DFT results

SeO3 in P-421c by GW (G₀W₀@r2SCAN) => calculated min. direct gap 5.517 eV
AgSbSe in Pnma, -1.6% uniaxial strain along [001] by B3LYP (remark: doubtful: the run may have ended in a false, metastable or unconverged electronic or spin state) => calculated min. direct gap 0.263 eV
Pb2ScBiSn2O9 in Cmmm by HSE06 => calculated min. direct gap 3.125 eV, optical transition energy (median) 6.713 eV
Cu2ZnSnS4 in I-42m, +0.75% uniaxial strain along [110] by HSE06 => calculated min. direct gap 1.292 eV, energy difference ΔE with respect to the unstrained lattice 0.177 meV atom⁻¹, longitudinal stress in uniaxial tension (+) or compression (−) 0.669 GPa
alpha-WO3 in P4/nmm, +0.75% shear strain between [001] and [100] by HSE06 => calculated min. direct gap 1.730 eV, energy difference ΔE with respect to the unstrained lattice 0.166 meV atom⁻¹, shear stress 0.472 GPa; vs lab value: unstrained WO3 (P21/c): smallest direct gap 3.5 eV (direct optical gap, photoelectrochemical)
PbCdZnSe3 in P3m1 by TASK => calculated min. direct gap 2.502 eV
Pd2GeS6 in C2/m by HSE06+D3(BJ) => calculated min. direct gap 1.381 eV
YSc3In2N6 in Amm2, -3.6% biaxial strain in the (001) plane by HSE06 => calculated min. direct gap 2.065 eV